Formula, Symmetry, Case, Functional, Remark, E_surf [J m⁻²]
La2PtPd2, Immm, "(001) face, 8.0 Å thin film", MACE-MPA-0 (machine-learned potential), -, 1.14
Sb2OS2, Cmc2_1, "(100) face, 5.8 Å thin film", WC, -, 0.62
MgCdZnSe3, P6_3mc, "(10-10) face, 3.6 Å thin film", LDA, doubtful: it includes the strain energy of another functional's geometry, 0.44
EuPdGe3, I4mm, "(100) surface, 6.6 Å film", SevenNet-0 (machine-learned potential), -, 0.56
fluorite-type PtSn2, Fm-3m, "(311) surface, 3.9 Å film", PET-OMAD-S (machine-learned potential), -, 0.97
Ti2Pt, I4/mmm, "(100) face, 6.3 Å thin film", HSE06, doubtful: it includes the strain energy of another functional's geometry, 2.25
Y2Pt2In, P4/mbm, "(100) face, 11.5 Å thin film", r2SCAN, -, 1.46
Hf4SbAs2P, P-6m2, "(11-20) face, 3.8 Å thin film", r2SCAN, -, 1.00